Simulation summary

[TM] Si4CSn3 (Pmm2), -2% biaxial strain in the (001) plane: density of states within about 0.2 eV of the Fermi energy = 0.153 states/eV per atom
[r2SCAN] TaCrW2C3 (R3m), at 6 GPa: density of states within about 0.2 eV of the Fermi energy = 0.504 states/eV per atom
[WC] ScAgZn6 (P4/mmm): density of states within about 0.2 eV of the Fermi energy = 0.293 states/eV per atom
[vdW-DF3-opt1] PdNiIn2Bi (P3m1), +1.5% biaxial strain in the (10-10) plane: density of states within about 0.2 eV of the Fermi energy = 0.501 states/eV per atom
[r2SCAN+SOC] Ta2AlC MAX phase (P63/mmc): density of states within about 0.2 eV of the Fermi energy = 0.334 states/eV per atom
[r2SCAN+SOC] LiCuAg3Zn4 (Imm2), +0.5% biaxial strain in the (010) plane: density of states within about 0.2 eV of the Fermi energy = 0.257 states/eV per atom
[r2SCAN] hexagonal Ni3N, +3% biaxial strain in the (10-10) plane, other dimensions held: density of states within about 0.2 eV of the Fermi energy = 0.623 states/eV per atom, strain energy per atom = 23.77 meV per atom, average in-plane stress (tensile positive) = 12.09 GPa
[PBEsol] Ag5Au2 (I4/mmm), -2% biaxial strain in the (100) plane (remark: doubtful: the k-mesh, or the interpolation on it, may be too coarse): density of states within about 0.2 eV of the Fermi energy = 0.250 states/eV per atom
[OFR2] Sc4Al2O (I4/mmm) (remark: doubtful: the average over energy may be far from the value at the Fermi level itself, and can even change the other way): density of states within about 0.2 eV of the Fermi energy = 0.466 states/eV per atom
[LDA] ScGeSbSe4 (R3m), -0.8% biaxial strain in the (0001) plane: density of states within about 0.2 eV of the Fermi energy = 0.098 states/eV per atom, strain energy per atom = 1.077 meV per atom, average in-plane stress (tensile positive) = -0.835 GPa
[PBEsol] LiMgLa2Ru2Si4 (C222), -1.5% biaxial strain in the (001) plane: density of states within about 0.2 eV of the Fermi energy = 0.721 states/eV per atom, strain energy per atom = 5.029 meV per atom, average in-plane stress (tensile positive) = -3.013 GPa
[PBEsol] MnCo2Ni (P4/mmm) (remark: not the ground state; doubtful): density of states within about 0.2 eV of the Fermi energy = 1.684 states/eV per atom, ⟨v_F⟩ = 2.574 10⁵ m/s, polycrystalline shear modulus in the Voigt-Reuss-Hill approximation = 150.5 GPa, Young's modulus (Voigt–Reuss–Hill average) = 382.4 GPa, C11 = 538.8 GPa, C12 = 82.17 GPa
[PBEsol] Co6AgAl2 (Fmmm): density of states within about 0.2 eV of the Fermi energy = 0.816 states/eV per atom, electron spin polarization in an energy window around E_F = -47.20 %, largest local spin magnetic moment μ_spin = 1.438 μB
[r2SCAN] AlB2-type YSi2: density of states within about 0.2 eV of the Fermi energy = 0.552 states/eV per atom, ⟨v_F⟩ = 7.399 10⁵ m/s
[r2SCAN+D3(BJ)] NbTiMoS6 (P3m1), +2% biaxial strain in the (0001) plane, other dimensions held (remark: doubtful: the average over energy may be far from the value at the Fermi level itself, and can even change the other way): density of states within about 0.2 eV of the Fermi energy = 0.482 states/eV per atom
[OFR2] CaCu2In (R-3m): density of states within about 0.2 eV of the Fermi energy = 0.405 states/eV per atom, ⟨v_F⟩ = 7.734 10⁵ m/s
[PBEsol] Cu2HgGeSeTe3 (Cm), +2.4% biaxial strain in the (001) plane, other dimensions held: density of states within about 0.2 eV of the Fermi energy = 0.096 states/eV per atom, strain energy per atom = 10.64 meV per atom, average in-plane stress (tensile positive) = 2.608 GPa
[N12] YScSb (I4/mmm): density of states within about 0.2 eV of the Fermi energy = 1.312 states/eV per atom, polycrystalline shear modulus in the Voigt-Reuss-Hill approximation = 48.17 GPa, Young's modulus (Voigt–Reuss–Hill average) = 119.3 GPa, C11 = 112.2 GPa, C12 = 58.12 GPa, C13 = 45.77 GPa
[TM] PbHg2Te3 (P-3m1), at 1 GPa: density of states within about 0.2 eV of the Fermi energy = 0.300 states/eV per atom
[PBEsol+SOC] TaRh2 (Immm), on the lattice of TaPd2: density of states within about 0.2 eV of the Fermi energy = 1.125 states/eV per atom
[TM] ZrTiIr6 (Fm-3m), -1.6% uniaxial strain along [001]: density of states within about 0.2 eV of the Fermi energy = 0.704 states/eV per atom, strain energy per atom = 3.629 meV per atom, σ_uniaxial (tensile > 0) = -4.904 GPa
[PBEsol] UPd5Al2 (I4/mmm), +2.25% biaxial strain in the (110) plane: density of states within about 0.2 eV of the Fermi energy = 1.153 states/eV per atom, electron spin polarization in an energy window around E_F = 78.37 %, strain energy per atom = 10.62 meV per atom, average in-plane stress (tensile positive) = 4.871 GPa
[LDA] 1T-HfTe2 (P-3m1), +0.75% shear strain between [1-100] and [11-20]: density of states within about 0.2 eV of the Fermi energy = 0.303 states/eV per atom, ⟨v_F⟩ = 5.574 10⁵ m/s, strain energy per atom = 0.179 meV per atom, shear stress σ_s = 0.272 GPa
[PBEsol] Sc5Sb4Se (I4/m), +0.75% uniaxial strain along [100]: density of states within about 0.2 eV of the Fermi energy = 0.280 states/eV per atom, strain energy per atom = 0.498 meV per atom, σ_uniaxial (tensile > 0) = 0.937 GPa
[r2SCAN] Ti2CoPd2Si4 (P-3m1), on the lattice of Ti2CoNi2Si4: density of states within about 0.2 eV of the Fermi energy = 0.534 states/eV per atom, polycrystalline shear modulus in the Voigt-Reuss-Hill approximation = 39.57 GPa, Young's modulus (Voigt–Reuss–Hill average) = 112.8 GPa, C11 = 343.9 GPa, C12 = 226.4 GPa, C13 = 198.8 GPa
[SCAN] WMo3 (P2/m), +1.5% uniaxial strain along [001]: density of states within about 0.2 eV of the Fermi energy = 0.520 states/eV per atom, ⟨v_F⟩ = 7.847 10⁵ m/s
[HSEsol+SOC] Nb6Mg3Ag (Amm2), on the lattice of Nb6AgHg3: density of states within about 0.2 eV of the Fermi energy = 0.578 states/eV per atom
[r2SCAN] FeGa (Pm-3m), on the lattice of AgGa: density of states within about 0.2 eV of the Fermi energy = 1.036 states/eV per atom, ⟨v_F⟩ = 4.115 10⁵ m/s, electron spin polarization in an energy window around E_F = -63.94 %, largest local spin magnetic moment μ_spin = 3.159 μB
[LDA+SOC] TiMoMn4 (F-43m): density of states within about 0.2 eV of the Fermi energy = 1.636 states/eV per atom
[MS-B86bl] Ir2B3 (P63/mmc), on the lattice of Co2B3: density of states within about 0.2 eV of the Fermi energy = 0.242 states/eV per atom
[r2SCAN] Ta2CrZn (P4/mmm): density of states within about 0.2 eV of the Fermi energy = 0.379 states/eV per atom, ⟨v_F⟩ = 3.030 10⁵ m/s, polycrystalline shear modulus in the Voigt-Reuss-Hill approximation = 74.79 GPa, Young's modulus (Voigt–Reuss–Hill average) = 199.3 GPa, C11 = 323.0 GPa, C12 = 142.1 GPa
[rev-vdW-DF2] NbPt2Se3Te3 (Cm): density of states within about 0.2 eV of the Fermi energy = 0.580 states/eV per atom